{"formula": "amorphous InGaZnO4 with a low mass density of 5.24 g cm⁻³", "case": "O atom (bonded to 1 In, 1 Ga and 1 Zn; 3.06 Å from the defect) at an O vacancy holding one H (charge -1; as H on metal; the missing O was bonded to 2 Ga and 2 Zn; nearest metals Ga at 1.8 Å, Zn at 2.5 Å, Ga at 2.9 Å, In at 3.3 Å and Zn at 3.5 Å)", "xc": "HSE06 on r2SCAN geometries", "remark": "such values missed their lab check; a learned potential made the glass; it may ionize in a larger cell; metals trap two of the electrons, and in HSE06 such forms are almost never as stable as charge +1; includes a lasting rearrangement of the glass", "nuclear quadrupole coupling constant C_Q of ¹⁷O [MHz]": 5.12}